First-principles data

At the r2SCAN level, MgPd₂Sn₂ [Pmmn] shows a width of the hyperbolic range of photon energy of 0.00 eV, a chroma C* of 11, a lightness L* of 83, a redness a* of -2, a yellowness b* of 11 and a least plasma energy over polarisations of 3.95 eV.
According to r2SCAN, WMn₂B₄ [Immm] has a width of the hyperbolic range of photon energy of 0.00 eV, a chroma C* of 2, a lightness L* of 78, a redness a* of 1, a yellowness b* of 2 and a least plasma energy over polarisations of 4.20 eV.
According to r2SCAN, Zr₆MoZn₅ [Cmmm] has a width of the hyperbolic range of photon energy of 0.00 eV, a chroma C* of 2, a lightness L* of 79, a redness a* of -1, a yellowness b* of 2 and a least plasma energy over polarisations of 1.94 eV.
According to r2SCAN, D019 Ti₃In [P6₃/mmc] has a width of the hyperbolic range of photon energy of 0.00 eV, a chroma C* of 1, a lightness L* of 77, a redness a* of 1, a yellowness b* of 0.0 and a least plasma energy over polarisations of 1.87 eV.
At the r2SCAN level, ThCr₂B₆ [Immm] shows a width of the hyperbolic range of photon energy of 0.00 eV, a chroma C* of 5, a lightness L* of 77.9, a redness a* of 0.00, a yellowness b* of 5 and a least plasma energy over polarisations of 3.04 eV.
At the r2SCAN level, Ba₄ZrNb₉O₁₈ [I4/mmm] shows a width of the hyperbolic range of photon energy of 0.39 eV, a chroma C* of 14, a lightness L* of 65, a redness a* of 0.00, a yellowness b* of 14 and a least plasma energy over polarisations of 0.91 eV.
At the r2SCAN level, HfTaPt₆ [P6₃/mmc] shows a width of the hyperbolic range of photon energy of 0.00 eV, a chroma C* of 8, a lightness L* of 77, a redness a* of 4, a yellowness b* of -6 and a least plasma energy over polarisations of 2.12 eV.
According to r²SCAN+rVV10, Hf2Zn [I4/mmm] has a width of the hyperbolic range of photon energy of 0.00 eV, a chroma C* of 2, a lightness L* of 77, a redness a* of -1, a yellowness b* of -2 and a least plasma energy over polarisations of 3.33 eV.
At the r2SCAN level, La₃RhPd [P2₁/c] shows a width of the hyperbolic range of photon energy of 0.00 eV, a chroma C* of 3, a lightness L* of 75, a redness a* of 3, a yellowness b* of 2 and a least plasma energy over polarisations of 1.68 eV.
At the r2SCAN level, NpRh₄Zn₃ [P4/mmm] shows a width of the hyperbolic range of photon energy of 0.00 eV, a chroma C* of 4, a lightness L* of 76.2, a redness a* of 2, a yellowness b* of 3 and a least plasma energy over polarisations of 2.91 eV.
According to r2SCAN, Ca₃Ni₄As₄ [Immm] has a width of the hyperbolic range of photon energy of 0.00 eV, a chroma C* of 5, a lightness L* of 66, a redness a* of 5, a yellowness b* of -1 and a least plasma energy over polarisations of 2.28 eV.
According to r2SCAN, Pd₃Pt₂ [I4/mmm] has a width of the hyperbolic range of photon energy of 0.00 eV, a chroma C* of 4, a lightness L* of 89, a redness a* of 1, a yellowness b* of 4 and a least plasma energy over polarisations of 6.48 eV.
According to r2SCAN, La₃Rh₄P₄ [Immm] has a width of the hyperbolic range of photon energy of 0.00 eV, a chroma C* of 3, a lightness L* of 73, a redness a* of 3, a yellowness b* of 1 and a least plasma energy over polarisations of 2.22 eV.
According to r2SCAN, Hf₈ON₂ [C2/m] has a width of the hyperbolic range of photon energy of 0.00 eV, a chroma C* of 2, a lightness L* of 74, a redness a* of 0.00, a yellowness b* of 2 and a least plasma energy over polarisations of 2.44 eV.
According to r2SCAN, Nd₂Cu₂Hg [Cmmm] has a width of the hyperbolic range of photon energy of 0.00 eV, a chroma C* of 11, a lightness L* of 78, a redness a* of 3, a yellowness b* of 11 and a least plasma energy over polarisations of 3.58 eV.
At the r2SCAN level, Nb6Si5 [Ibam] shows a width of the hyperbolic range of photon energy of 0.00 eV, a chroma C* of 1, a lightness L* of 76, a redness a* of -1, a yellowness b* of -1 and a least plasma energy over polarisations of 2.00 eV.
According to r2SCAN, Heusler Ni₂TaAl has a width of the hyperbolic range of photon energy of 0.00 eV, a chroma C* of 7, a lightness L* of 73, a redness a* of -6, a yellowness b* of 4 and a least plasma energy over polarisations of 4.21 eV.
According to r2SCAN, Pr3Pd2Ge3 [Cmcm] has a width of the hyperbolic range of photon energy of 0.00 eV, a chroma C* of 7, a lightness L* of 71, a redness a* of 2, a yellowness b* of 6 and a least plasma energy over polarisations of 1.24 eV.
According to r2SCAN, Hf₄CN₃ [R3̄m] has a width of the hyperbolic range of photon energy of 0.00 eV, a chroma C* of 44, a lightness L* of 92, a redness a* of -7, a yellowness b* of 44 and a least plasma energy over polarisations of 6.33 eV.
At the r2SCAN level, Mn₃As [Cmcm] shows a width of the hyperbolic range of photon energy of 0.00 eV, a chroma C* of 5, a lightness L* of 74, a redness a* of -2, a yellowness b* of 4 and a least plasma energy over polarisations of 0.61 eV.
According to r²SCAN+rVV10, Ba₃Rh₂In₂ [C2/m] has a width of the hyperbolic range of photon energy of 0.00 eV, a chroma C* of 5, a lightness L* of 76.5, a redness a* of 1, a yellowness b* of 5 and a least plasma energy over polarisations of 1.81 eV.
At the r²SCAN+rVV10 level, Ga₄BiSb₃ [P4̄3m] shows a width of the hyperbolic range of photon energy of 0.00 eV, a chroma C* of 3, a lightness L* of 71, a redness a* of 2, a yellowness b* of 3 and a share of sunlight that a flat surface absorbs of 56 %.
According to r²SCAN+rVV10, Mo9NiSi6 [Cm] has a width of the hyperbolic range of photon energy of 0.00 eV, a chroma C* of 3, a lightness L* of 79, a redness a* of 2, a yellowness b* of 2 and a least plasma energy over polarisations of 1.88 eV.
According to r2SCAN, Y3AlC [Pm-3m] has a width of the hyperbolic range of photon energy of 0.00 eV, a chroma C* of 9, a lightness L* of 74, a redness a* of 1, a yellowness b* of -9 and a share of sunlight that a flat surface absorbs of 54 %.